First-principles data

[AM05] ordered Mg₀.₄Zn₀.₆S₀.₆Te₀.₄ (R3m, no. 160), [1-100] axis strained by +2%, remaining dimensions unchanged: total energy per atom referenced to zero strain = 2.570 meV/atom, longitudinal stress in uniaxial tension (+) or compression (−) = 1.629 GPa
[vdW-DF-cx] 2H-WS₂, [11-20] axis strained by +2.25%, remaining dimensions unchanged: total energy per atom referenced to zero strain = 6.551 meV/atom, longitudinal stress in uniaxial tension (+) or compression (−) = 5.141 GPa
[rev-vdW-DF2] BaIn2TeSe3 (C2), -3% biaxial strain in the (100) plane: total energy per atom referenced to zero strain = 9.638 meV/atom, avg. in-plane stress (+ = tension) = -1.616 GPa
[MACE-MPA-0 (machine-learned potential)] ordered SrCaMgAs₀.₅P₁.₅ (Cm, no. 8), under +2.25% shear between [001] and [010]: total energy per atom referenced to zero strain = 1.495 meV/atom, shearing stress (τ) = 0.849 GPa
[GFN1-xTB (tight binding)] Cu7Si (Fm-3m), -0.5% uniaxial strain along [110]: total energy per atom referenced to zero strain = 0.058 meV/atom, longitudinal stress in uniaxial tension (+) or compression (−) = -0.311 GPa
[CHGNet 0.3.0 (machine-learned potential)] In2AlN3 (P-3m1), -2.4% biaxial strain in the (0001) plane: total energy per atom referenced to zero strain = 11.79 meV/atom, avg. in-plane stress (+ = tension) = -7.562 GPa
[PET-MAD-S 1.6 (machine-learned potential)] Hf8Rh2AgAu (I4/mmm), -3% biaxial strain in the (110) plane: total energy per atom referenced to zero strain = 15.51 meV/atom, avg. in-plane stress (+ = tension) = -4.295 GPa
[SevenNet-0 (machine-learned potential)] ordered InGa₀.₅Al₀.₅Sb₀.₅As₂.₅ (Cm, no. 8), +1.5% strain applied along the [001] axis: total energy per atom referenced to zero strain = 0.727 meV/atom, longitudinal stress in uniaxial tension (+) or compression (−) = 0.560 GPa